First-principles data

orthorhombic HfSi$_{4}$V$_{2}$Zr (Pmm2), under an applied pressure of 2.5 GPa / PBEsol / DOS near E$_{F}$ (about ±0.2 eV): 0.496 states/eV per atom
MgCu2-type Fe$_{2}$Sc / RPBE / DOS near E$_{F}$ (about ±0.2 eV): 0.712 states/eV per atom / electron spin polarization in an energy window around E$_{F}$: 21.99 % / largest on-site spin moment: 1.648 μB
rhombohedral ordered Si$_{0.5}$Ge$_{0.5}$ (R$\bar{3}$m), keeping the SiSn lattice / WC (remark: doubtful) / DOS near E$_{F}$ (about ±0.2 eV): 0.045 states/eV per atom
orthorhombic AgRu (Cmmm), under an applied pressure of 9 GPa / PBE / DOS near E$_{F}$ (about ±0.2 eV): 1.105 states/eV per atom / mean Fermi speed: 4.269 10⁵ m/s / electron spin polarization in an energy window around E$_{F}$: 9.15 % / largest on-site spin moment: 0.696 μB
A15 SiV$_{3}$ / PBEsol / DOS near E$_{F}$ (about ±0.2 eV): 1.489 states/eV per atom
rock-salt NbC (Fm-3m) / PBEsol / DOS near E$_{F}$ (about ±0.2 eV): 0.362 states/eV per atom / mean Fermi speed: 8.169 10⁵ m/s
PdHgPb4 (I422) / AM05 / DOS near E$_{F}$ (about ±0.2 eV): 0.403 states/eV per atom
trigonal AgIn (P3m1) / PBE / DOS near E$_{F}$ (about ±0.2 eV): 0.321 states/eV per atom / mean Fermi speed: 10.26 10⁵ m/s
MgCu2-type Ni$_{2}$Sc / r2SCAN / DOS near E$_{F}$ (about ±0.2 eV): 0.685 states/eV per atom
cubic AgCo (Pm$\bar{3}$m) / r2SCAN / DOS near E$_{F}$ (about ±0.2 eV): 1.141 states/eV per atom / mean Fermi speed: 3.103 10⁵ m/s / electron spin polarization in an energy window around E$_{F}$: -73.57 % / largest on-site spin moment: 2.042 μB
tetragonal GeSiW (I4mm), biaxial ε$_{∥}$ = +0.5%, (001) plane / r2SCAN / DOS near E$_{F}$ (about ±0.2 eV): 0.118 states/eV per atom
Heusler AuCuZn$_{2}$ (Fm$\bar{3}$m), uniaxial strain ε = -1% along [111] / r2SCAN+D3(BJ) / DOS near E$_{F}$ (about ±0.2 eV): 0.232 states/eV per atom / mean Fermi speed: 14.25 10⁵ m/s
WRuO4 (Cmmm), -2.4% biaxial strain in the (001) plane / r2SCAN / DOS near E$_{F}$ (about ±0.2 eV): 0.586 states/eV per atom
rhombohedral Ni$_{3}$Se$_{2}$, biaxial ε$_{∥}$ = -1%, (0001) plane / PBE / DOS near E$_{F}$ (about ±0.2 eV): 0.436 states/eV per atom / E(ε) − E(0): 2.460 meV/atom / ⟨σ$_{∥}$⟩ (tension positive): -2.450 GPa
tetragonal N$_{4}$Ta$_{3}$W$_{3}$ (P4mm), uniaxial strain ε = +0.75% along [001] / PBEsol / DOS near E$_{F}$ (about ±0.2 eV): 0.279 states/eV per atom / E(ε) − E(0): 0.821 meV/atom / axial stress under uniaxial loading (tensile positive): 3.558 GPa
monoclinic PdPtSi$_{2}$ (P2$_{1}$/m), biaxial ε$_{∥}$ = -2%, (010) plane / PBE / DOS near E$_{F}$ (about ±0.2 eV): 0.212 states/eV per atom
rhombohedral AuCuO$_{2}$ (R$\bar{3}$m), under an applied pressure of 2 GPa / PBEsol (remark: doubtful: the run may have ended in a false, metastable or unconverged electronic or spin state) / DOS near E$_{F}$ (about ±0.2 eV): 0.856 states/eV per atom / mean Fermi speed: 2.825 10⁵ m/s / largest on-site spin moment: 0.000 μB
trigonal SSe$_{4}$TeZr$_{3}$ (P3m1) / LDA / DOS near E$_{F}$ (about ±0.2 eV): 0.159 states/eV per atom
orthorhombic CIr (Pnma) / PBE / DOS near E$_{F}$ (about ±0.2 eV): 0.278 states/eV per atom
trigonal HfS$_{3}$TaTe (P3m1), under an applied pressure of 0.5 GPa / LDA / DOS near E$_{F}$ (about ±0.2 eV): 0.498 states/eV per atom
tetragonal CoCuIn$_{2}$ (P4/mmm) / LDA (remark: not the ground state) / DOS near E$_{F}$ (about ±0.2 eV): 0.483 states/eV per atom / mean Fermi speed: 5.015 10⁵ m/s / electron spin polarization in an energy window around E$_{F}$: -19.89 % / largest on-site spin moment: 0.554 μB
cubic Cs$_{2}$CuF$_{6}$ (Fm$\bar{3}$m), biaxial ε$_{∥}$ = -1.5%, (001) plane / PW91 / DOS near E$_{F}$ (about ±0.2 eV): 0.579 states/eV per atom / electron spin polarization in an energy window around E$_{F}$: 99.85 % / largest on-site spin moment: 0.445 μB / E(ε) − E(0): -0.020 meV/atom / ⟨σ$_{∥}$⟩ (tension positive): -0.259 GPa
trigonal N$_{3}$NbTiZr (P3m1) / PBEsol / DOS near E$_{F}$ (about ±0.2 eV): 0.395 states/eV per atom
rhombohedral AgAlCu$_{2}$ (R$\bar{3}$m), under an applied pressure of 4 GPa / PBEsol / DOS near E$_{F}$ (about ±0.2 eV): 0.273 states/eV per atom
orthorhombic S$_{4}$SnV (Cmmm), under an applied pressure of 2 GPa / AM05 / DOS near E$_{F}$ (about ±0.2 eV): 0.438 states/eV per atom / electron spin polarization in an energy window around E$_{F}$: 58.65 % / largest on-site spin moment: 1.145 μB
orthorhombic Hf$_{2}$NbSi$_{4}$Zr (Pmmm), under an applied pressure of 12 GPa / PBE / DOS near E$_{F}$ (about ±0.2 eV): 0.473 states/eV per atom
Ge2Bi2O5 (P-3m1) / r2SCAN / DOS near E$_{F}$ (about ±0.2 eV): 0.073 states/eV per atom
orthorhombic AgCuIn$_{2}$Ni$_{2}$ (Amm2) / r2SCAN / DOS near E$_{F}$ (about ±0.2 eV): 0.441 states/eV per atom
AlB2-type CaSi$_{2}$ / LDA / DOS near E$_{F}$ (about ±0.2 eV): 0.509 states/eV per atom / mean Fermi speed: 6.792 10⁵ m/s
1T-NbTe$_{2}$ (P$\bar{3}$m1) / PBE+D3(BJ) / DOS near E$_{F}$ (about ±0.2 eV): 0.651 states/eV per atom / mean Fermi speed: 4.613 10⁵ m/s
tetragonal C$_{3}$Pb (P$\bar{4}$m2), keeping the GeC$_{3}$ lattice / SCAN / DOS near E$_{F}$ (about ±0.2 eV): 0.027 states/eV per atom
tetragonal CoFeScTa (P4mm) / PBEsol / DOS near E$_{F}$ (about ±0.2 eV): 0.668 states/eV per atom / mean Fermi speed: 2.753 10⁵ m/s / electron spin polarization in an energy window around E$_{F}$: 45.51 % / largest on-site spin moment: 0.711 μB